First-principles data

PBEsol ΔSCF on HSE06 geometries predicts that a Si atom (bonded to 1 C at 1.86 Å and 3 Si at 2.33 to 2.40 Å; bonded to the added C; 0.7 Å into the Si from the interface) at a Si dangling bond (backed by three Si, a model of the Pb1 centre) with added CH3 (charge 0; 0.5 Å into the amorphous SiO2 from the interface) in a stack of SiO2 on Si(001) (remark: atoms' shifts narrowly missed their lab check; one small model of the interface; the frozen core made Si's shifts 12% too large in test molecules) has a core-level Si 2p binding-energy shift (relative to the mean line inside the Si without the defect) of 0.04 eV, an initial-state part of the Si 2p shift (relative to the mean line inside the Si without the defect) of -0.30 eV and a final-state (screening) part of the Si 2p shift (relative to the mean line inside the Si without the defect) of 0.34 eV.
PBEsol ΔSCF on HSE06 geometries predicts that a Si atom (bonded to 3 O at 1.60 to 1.64 Å and 1 Si at 2.42 Å; 1.2 Å from the defect's centre; 1.8 Å into the amorphous SiO2 from the interface) at an O vacancy (charge 0; 0.6 Å into the amorphous SiO2 from the interface) in a stack of SiO2 on the (110) surface of Si0.75Ge0.25 constrained in plane to the silicon lattice (remark: atoms' shifts narrowly missed their lab check; one small model of the interface; the frozen core made Si's shifts 12% too large in test molecules) has a core-level Si 2p binding-energy shift (relative to the same atom without the defect) of -0.69 eV, an initial-state part of the Si 2p shift (relative to the same atom without the defect) of 0.09 eV and a final-state (screening) part of the Si 2p shift (relative to the same atom without the defect) of -0.78 eV.